Simulation summary

formula & system & method & remark & result \\
\hline
wurtzite ZnO containing 50 at.% calcium relative to total cations & zero stress, one Zn$_{24}$Ca$_{24}$O$_{48}$ special quasirandom structure (SQS) & r2SCAN meta-GGA & not checked against measurements & open-circuit longitudinal sound velocity along the c axis 5.84 km/s \\
bare Si0.5Ge0.5(100), with buckled dimers (p(2×2)) & one impact of a neutral 5 eV H atom, incident along the normal, aimed at a point 0.1 Å from the highest Si atom, on a line that passes 0.10 Å from Si 0.9 Å below the top and 1.97 Å from Ge 3.1 Å below the top, slab at 0 K, at the moment of the greatest force on the projectile & r2SCAN meta-GGA & not checked against measurements; one trajectory, not a mean & E$_{pot}$ relative to the resting slab plus the isolated projectile 4.70 eV \\
amorphous oxide with a metal composition of In:Ga:Zn = 1:1:4 & O atom (bonded to 1 Ga and 2 Zn at 1.81 to 1.91 Å), pristine structure from quench run 6 & HSE06 on r2SCAN geometries & such values missed their lab check; a learned potential made the glass & nuclear quadrupole coupling constant C_Q of ¹⁷O 5.01 MHz \\
Al(dmap) adsorbed on Al-terminated NiAl(100) & dmap: 1-dimethylamino-2-propoxide & RPBE//rev-vdW-DF2 & the same calculation in rev-vdW-DF2 missed its lab check & formation energy (reference states: Al(s), CH$_4$(g), H$_2$O(g), NH$_3$(g), H$_2$(g)) 3.89 eV \\